| Formula | Symmetry | Functional | Lattice constant a [Å] | Lattice constant c [Å] | Density [g/cm³] | Mean distance to the nearest neighbour [Å] |
|---|---|---|---|---|---|---|
| Si₅C | P6̄m2 | r2SCAN | 3.576 | 18.09 | 2.527 | 2.130 |